DD-PBE0 on HSE06 geometries gives a copper-for-aluminum substitution in alpha-Al2O3 (charge -1, spin 1/2, about C1 symmetry, nucleus: Al with 6 O at 1.84 to 2.00 Å, 2.77 Å from the atom with the most spin) a ²⁷Al quadrupolar coupling constant of 1.84 MHz and an integrated spin magnetization in the atom's Voronoi volume of -0.001 electrons.
r2SCAN on HSE06 geometries gives a germanium-for-nitrogen substitution in AlN (charge 0, spin 1/2, about C1 symmetry, nucleus: Al with 3 N at 1.87 to 1.89 Å and 1 Ge at 2.24 Å, 2.24 Å from the atom with the most spin) a ²⁷Al quadrupolar coupling constant of 1.84 MHz and an integrated spin magnetization in the atom's Voronoi volume of 0.017 electrons.